DFT results

## As2IrLa [R-3m], (11-20) facet, 8.1 Å thick film
HSE06 results
calculated band gap: 0.00 eV

## ordered YAs0.2Sb0.8 [I4/mmm]
r²SCAN+SOC results
calculated band gap: 0.00 eV

## NpS [Fm-3m], (001) facet, 8.1 Å thick film
HISS results
calculated band gap: 0.00 eV

## HfPtNiZn [I-4m2], (100) surface, 4.0 Å film
HSEsol results
calculated band gap: 0.00 eV

## ordered MoSe1.75S0.25 [R3m]
GW (G0W0 from r²SCAN) results
calculated band gap: 1.30 eV

## CuGdS2 [P21/c]
HSE12s results
calculated band gap: 2.02 eV

## Cr8N [P42/mnm], (100) facet, 12.4 Å thick film
HSE06 results
calculated band gap: 0.00 eV

## LiCu2Si [Fm-3m]
WC results
calculated band gap: 0.00 eV

## Tl2HgGeTe4 [I-42m], (100) surface, 12.5 Å film
HSE06 results
calculated band gap: 1.09 eV

## MoSeTe [P63mc]
sX-LDA results
calculated band gap: 0.84 eV

## CdSnAt4 [P21/m]
DD-r²SCANH results
calculated band gap: 1.81 eV

## RuIrO4 [Cmmm], (010) surface, 6.3 Å film
PBEsol+DMFT results
calculated band gap: 0.00 eV

## Co2Fe7 [P-3m1], (10-10) facet, 3.4 Å thick film
LDA results
calculated band gap: 0.00 eV

## AsMoP [P1]
TASK results
calculated band gap: 0.00 eV

## Co2Ge2Pd [P4/mbm], (100) facet, 6.8 Å thick film
HSE06 results
calculated band gap: 0.00 eV

## orthorhombic BiFeO3
HSE06 results
remark: not the ground state; doubtful
calculated band gap: 1.71 eV

## Mg5TiIr6, (001) film, about 13 Å thick ({110} on the underlying cubic axes), with Zn for the outermost Mg
r2SCAN results
calculated band gap: 0.00 eV

## Al3CoLa3Sn2 [P-62m], (10-10) facet, 12.8 Å thick film
HSE12s results
calculated band gap: 0.00 eV

## AgInSe2 [Pna21]
EV93 results
calculated band gap: 0.70 eV
measured: AgInSe2 (chalcopyrite, I-42d): band gap 1.24 eV (300 K)

## CuGeNiZn2 [P2/m]
HSEsol results
calculated band gap: 0.00 eV

## TiZn3 [P63/mmc], (0001) facet, 8.5 Å thick film
HSE06 results
calculated band gap: 0.00 eV

## CsBC2F8 [P21/m]
r2SCAN results
calculated band gap: 7.51 eV

## TaTi [Cmmm]
HISS results
calculated band gap: 0.00 eV

## ClCsF [I4/mmm]
r²SCAN+SOC results
calculated band gap: 3.71 eV